Computed values

Q: What does DFT (r2SCAN) give for GaYCaGeO6 in Pm, monoclinic?
A: The magnetization M is 0.0 μ_B/atom.

Q: What does DFT (r2SCAN) give for Zr11Lu2C12 in P-1, triclinic?
A: The volumetric mass density is 7.18 g cm⁻³, the signed distance to the hull of all other phases (positive above) is 24 meV per atom, the cohesive energy (E_coh) is 7.42 eV/atom and the density of states at the Fermi level is 0.21 per eV per atom.

Q: What does DFT (r2SCAN) give for Pd10Ni8Ti4ScLu in P4mm, tetragonal?
A: The volumetric mass density is 9.79 g cm⁻³, the signed distance to the hull of all other phases (positive above) is 55 meV per atom, the cohesive energy (E_coh) is 4.99 eV/atom and the density of states at the Fermi level is 0.23 per eV per atom.

Q: What does DFT (r2SCAN) give for Zn5I2O12 in Pn-3, cubic?
A: The bulk modulus K is 160 GPa.

Q: What does DFT (r2SCAN) give for Be2MnAs2 in P-3m1, trigonal?
A: The formation energy is -0.3 eV/atom.

Task: estimate the DFT (r2SCAN) result for Tl2SiF6 in P-3m1.
Answer: volumetric mass density 6.63 g cm⁻³ and cohesive energy (E_coh) 4.44 eV/atom
When Tl2SiF6 (Fm-3m) is measured, the density is 5.72 g/cm³.

Task: estimate the r²SCAN+U result for CoO2 in I41/amd, tetragonal.
Answer: volumetric mass density 4.92 g cm⁻³ and signed distance to the hull of all other phases (positive above) 228 meV per atom

Q: What does DFT (r2SCAN) give for Al3LiON3H in C2/m, monoclinic?
A: The bulk modulus K is 67 GPa.

Task: estimate the r²SCAN+rVV10 result for CdSn4Te5 in I4/m.
Answer: shear modulus G 25 GPa and Young's modulus 64 GPa

Task: estimate the DFT (r2SCAN) result for the (01-11) surface of Pt3Ga2Si4 in P-3m1.
Answer: electron work function 4.9 eV

Q: What does a calculation of effective masses (r²SCAN on HSE06's structure, without spin-orbit coupling) give for Al2GaLiO2N2 in P-4m2, tetragonal?
A: The m*_DOS,e is 0.36 mₑ, the m*_DOS,h is 9.69 mₑ, the average hole effective mass is 1.30 mₑ, the smallest splitting between the lowest and next conduction bands near the conduction band minimum is 1.12 eV, the electron effective mass in the lightest direction is 0.33 mₑ and the maximum directional electron effective mass is 0.43 mₑ.

Task: estimate the DFT (r2SCAN) result for Pd3Ca in Pm-3m, cubic.
Answer: V/N 17 Å3/atom

Q: What does DFT (r2SCAN) give for Mn4BBi2 in I4/m, tetragonal?
A: The calculated band gap Eg is 0.0 eV.

Task: estimate the DFT (r2SCAN) result for PbZr2 in Pnma, orthorhombic.
Answer: formation energy -0.3 eV/atom

Q: What does r²SCAN+rVV10, without spin-orbit coupling, averaged at 300 K, over all directions give for NbAgRbCsS4 in C2/c, monoclinic?
A: The average hole effective mass is 2.04 mₑ.

Task: estimate the r²SCAN+U result for Nb2Ti3O10 in P42/mnm, tetragonal.
Answer: maximum local magnetic moment 0.63 μ_B, spontaneous magnetization 0.00 T and energy advantage of parallel spin alignment over the best alternative arrangement -4 meV per magnetic atom

Task: estimate the r²SCAN+rVV10 result for the (110) surface of chalcopyrite InCuTe2.
Answer: γ_surf 0.5 J m-2

Task: estimate the r²SCAN+rVV10 result for the (210) surface of RhAsSe in P213, cubic.
Answer: γ_surf 1.7 J m-2

Task: estimate the hybrid DFT (HSE06) result for PdCs2Se2 in P21/m, monoclinic.
Answer: calculated band gap Eg 1.8 eV

Task: estimate the DFT (r2SCAN) result for CuMgSm in P-62m, hexagonal.
Answer: shear modulus G 17 GPa and Young's modulus 46 GPa

Q: What does DFT (r2SCAN) give for Pr2Pt2In in P4/mbm (remark: 4f moments left out)?
A: The magnetization M is 0.0 μ_B/atom.

Task: estimate the hybrid DFT (HSE06) result for Na2Sr4O10 in P21/c, monoclinic.
Answer: calculated band gap Eg 4.7 eV

Task: estimate the HSEsol result for pyrite-type CdO2.
Answer: calculated band gap Eg 3.0 eV

Q: What does r²SCAN+D4 give for orthorhombic SiS2?
A: The calculated band gap Eg is 3.2 eV.

Task: estimate the DFT (r2SCAN) result for Si4O7 in C2/c.
Answer: formation energy -2.8 eV/atom

Q: What does DFT (r2SCAN) give for GaF in P4/nmm?
A: The magnetization M is 0.0 μ_B/atom.

Task: estimate the DFT (r2SCAN) result for GeSiO4 in P3121, trigonal.
Answer: single-particle level of the hole polaron measured from the VBM 2.15 eV and energy gain upon hole self-trapping 0.80 eV

Q: What does hybrid DFT (HSE06) give for W3Te2Se4 in Cm?
A: The calculated smallest direct gap is 1.73 eV and the calculated band gap in the presence of spin-orbit coupling is 1.28 eV.

Task: estimate the DFT (r2SCAN) result for the (10-10) surface of SnPd in P63/mmc, hexagonal.
Answer: γ_surf 1.0 J m-2

Q: What does DFT (r2SCAN) give for Hf8N in Pnnm, orthorhombic?
A: The formation energy is -0.5 eV/atom.

Task: estimate the G0W0 with spin-orbit coupling result for Zn3Mg9As4Te6 in P3m1, trigonal.
Answer: calculated band gap Eg 1.5 eV

Task: estimate the DFT (r2SCAN) result for PbVNi2 in Cmcm, orthorhombic.
Answer: volumetric mass density 9.35 g cm⁻³, cohesive energy (E_coh) 4.20 eV/atom and density of states at the Fermi level 0.547 per eV per atom